r²SCAN-D4//ωB97X-D3(BJ) predicts that the Al(CF3) + CF3 dissociation channel of the isolated Al(CF3)2 molecule (remark: not checked against measurements) has a bond dissociation energy (BDE) at 0 K of 1.76 eV.

LC-ωPBE-D3(BJ)/SMD//B3LYP-D4 with no outer waters gives the aqueous conversion of [SrF(OH)(H2O)6] (distorted dodecahedral, singlet) to [SrF(OH)(H2O)5] (capped trigonal prismatic, singlet) (H₂O(l) used to balance the equation) (remark: not checked against measurements) a standard free energy change ΔG° at 25 °C of -0.3 kJ mol⁻¹.

transition-state theory on rev-vdW-DF2//r²SCAN+rVV10 predicts that the reaction HfCp2Cl2 → C10H9Cl2Hf* + H* (by C-H scission; HfCp2Cl2 = dichlorobis(cyclopentadienyl)hafnium) on Pt(111) (clean surface) (surface cell area 1.07 nm², p = 10 Pa) (remark: this method missed its lab check on sticking probabilities; a lower path may exist; a lower, reacted state exists; assumes that the H is carried off; its electronic state is in doubt; with estimated vibrations) has a base-10 logarithm of the per-site net rate in s⁻¹ at 150 °C, assuming no competing reactions of 4.1, a base-10 logarithm of the per-site net rate in s⁻¹ at 250 °C, assuming no competing reactions of 4.1, a base-10 logarithm of the per-site net rate in s⁻¹ at 350 °C, assuming no competing reactions of 3.9 and a base-10 logarithm of the per-site net rate in s⁻¹ at 450 °C, assuming no competing reactions of 3.5.

r²SCAN+rVV10 gives H2 adsorbed on a full inhibitor layer of methanesulfonic acid (bound by MeSO3H + OH* → CH3SO3* + H2O; 3.4 per nm²) on amorphous SiO2 with 4.1×10¹⁴ OH/cm² (lateral cell area: 1.45 nm²) (remark: one patch of a glass that a learned potential made; the slab has a lower form) a shortest distance from the molecule's H to the surface's O of 2.67 Å and a net Bader charge on the adsorbed molecule of 0.00 e.

r²SCAN+rVV10 predicts that single Bi atom on suspended graphene with a hexavacancy (one C6 ring missing) whose 6 rim atoms are each saturated with one F (remark: this method missed its lab check; the highest hop lies on one face, not in the crossing) has a penetration transition-state energy vs. free atom of 1.21 eV, an energy at the through-sheet saddle point with respect to bulk bismuth of 3.76 eV and a ΔE_TS for passing through the sheet (ref. adatom on pristine sheet) of 1.39 eV.

optB86b-vdW gives a 3-layer stack of MoSe2 in AbA BcB CaC stacking (sites lettered from the bottom, anions in capitals) (remark: not checked against measurements) an average electrostatic potential at the atoms of layer 2 relative to those of layer 1 (layers numbered from the bottom) of -41.9 mV and an average electrostatic potential at the atoms of layer 3 relative to those of layer 2 (layers numbered from the bottom) of -59.8 mV.

r2SCAN predicts that an O atom (neighbours Ga at 1.94 Å (which has 4 O), Ga at 2.00 Å (4 O), Ga at 2.01 Å (4 O); 1.81 Å from the defect) at an O vacancy (charge +1; the missing O was bonded to 3 Ga; nearest metals Ga at 1.8 Å, Ga at 2.0 Å, Ga at 2.2 Å, Zn at 2.9 Å and Ga at 2.9 Å) in amorphous oxide with a metal composition of In:Ga:Zn = 1:4:1 (remark: not checked against measurements; a learned potential made the glass; it may ionize in a larger cell; this form is never the stable one in HSE06) has an A_iso(¹⁷O) of -115 MHz, a ¹⁷O hyperfine principal value (smallest in magnitude) of -109 MHz, a principal value of A(¹⁷O) with the second-largest magnitude of -109 MHz and a largest-magnitude principal component of the oxygen-17 hyperfine interaction of -127 MHz.

r²SCAN-D4//ωB97X-D3(BJ) gives the reaction NCl2Br(g) + e⁻ → NClBr⁺(g) + Cl(g) + 2e⁻ (remark: not checked against measurements) a 0 K thermochemical limit for the reaction of 11.17 eV.

rev-vdW-DF2//r²SCAN+rVV10 gives the reaction O-H* + InMe3 → O-InMe2* + CH4 (first ligand exchange) on hydroxylated anatase TiO2(001), OH_t density = 4.7 nm⁻² (t = terminal) (1.28 nm² slab cell) (remark: not checked against measurements; other bonds change too) a reaction energy with both reactants and products at infinite separation of -1.88 eV, a reaction energy ΔE, separated reactants → adsorbed products (before desorption) of -1.90 eV and an energy needed to release the adsorbed product into the gas phase of 0.02 eV.

transition-state theory on r²SCAN+rVV10 predicts that the reaction F* + H* → HF(g) (recombinative desorption) at two neighbouring atoms of a step's edge (C-F and C-H) on otherwise hydrogen-terminated 4H-SiC(0001) surface with steps one bilayer high (2.62 nm² slab cell) (remark: this method missed its lab check on barriers; a higher saddle may lie on the way; a spin crossing wasn't calculated; other bonds change too; the surface rearranged as it relaxed) has a log10 of the rate constant in s⁻¹ at 1100 °C of 3.3, a log10 of the rate constant in s⁻¹ at 1350 °C of 5.1 and a log10 of the rate constant in s⁻¹ at 1600 °C of 6.4.

HSE06 on r²SCAN+rVV10 geometries predicts that a vacuum-separated HfO2 (-101) slab containing 8 cation layers and constructed from the monoclinic structure (space group P21/c) (clean film held at -3% biaxial lattice strain) (remark: not checked against measurements; the k-mesh can miss a band edge) has an energy from the valence band maximum to the vacuum level (average of both surfaces) of 7.36 eV, an electron affinity E_vac − E_C (avg. of both sides) of 1.89 eV and a calculated bandgap (counting any surface states) of 5.47 eV.

r²SCAN+rVV10//rev-vdW-DF2 gives the bond-breaking step that turns adsorbed HCN into adsorbed CN plus hydrogen adatom on Ni/Si-terminated NiSi(111) (remark: not checked against measurements) a ΔE of reaction with adsorbates at infinite separation of 0.58 eV.

r2SCAN gives vacancy-trapped oxygen in Ru (P63/mmc) (nearest neighbors of O: 3 Ru) an O vibrational energy ħω (lowest of three modes, frozen host lattice) of 56 meV, a second-lowest of the three local vibrational mode energies of O (host atoms fixed) of 56 meV and an energy of the highest of the three local vibrational modes of O in a frozen host lattice of 61 meV.

B2GP-PLYP-D3(BJ)//ωB97X-D3(BJ) gives gas-phase negative ion formation via e⁻ + GeH2 → GeH + H⁻ (remark: not checked against measurements) a 0 K thermochemical limit for the reaction of 2.33 eV.

r²SCAN-D4//ωB97X-D3(BJ) gives the HOBB(OH)2 + OH dissociation channel of the isolated B2(OH)4 molecule (parent molecule: tetrahydroxydiboron) (remark: not checked against measurements) a bond dissociation energy (BDE) at 0 K of 6.06 eV.

r2SCAN predicts that an H atom (neighbours Zn at 1.78 Å (which has 4 O), Zn at 1.80 Å (4 O); nearest O at 2.46 and 2.51 Å) with the most spin in its sphere at interstitial H (charge 0; as H on metal; nearest metals Zn at 1.8 Å, Zn at 1.8 Å, Zn at 2.5 Å, Zn at 2.6 Å and Ga at 2.8 Å) in reduced-density amorphous InGaZnO4 (ρ = 5.53 g cm⁻³) (remark: a learned potential made the glass; the structure isn't a minimum in HSE06; this form is never the stable one in HSE06) has a site-projected s spin magnetisation (PAW sphere) of 0.192 electrons.